Crystal & System & Functional & Remark & Result \\
\hline
lone tungsten atom on a free-standing one-layer 1T-PtSe$_2$ membrane with one missing Se atom in the top face & adsorption site on approach from below & r2SCAN+rVV10 & - & Bader charge of W 1.01 e; Hirshfeld atomic spin moment, W 2.00 μ_B; total magnetization 4 μ_B; d$_{min}$(W–Se) 2.34 Å; d$_{min}$(W–Pt) 2.85 Å \\
a-Al$_2$O$_3$ (7.2 OH/nm²) & reaction O-H* + Mo(NMe2)4 → O-Mo(NMe2)3* + HNMe2 (Mo(NMe2)4 = tetrakis(dimethylamido)molybdenum) at a full inhibitor layer of bis(dimethylamino)dimethylsilane (bound by SiMe2(NMe2)2 + H* → SiC4H12N* + C2H7N; 1.8 per nm²), A = 1.11 nm², P = 10 Pa & transition-state theory on r2SCAN+rVV10 & not checked against measurements; from a constrained structure, not a true saddle; its electronic state is in doubt; one patch of a glass that a learned potential made; the slab has a lower form; with estimated vibrations & common logarithm of the net per-site reaction rate in s⁻¹ at 150 °C, competition from other reactions ignored -8.4; common logarithm of the net per-site reaction rate in s⁻¹ at 250 °C, competition from other reactions ignored -7.8; common logarithm of the net per-site reaction rate in s⁻¹ at 350 °C, competition from other reactions ignored -7.4 \\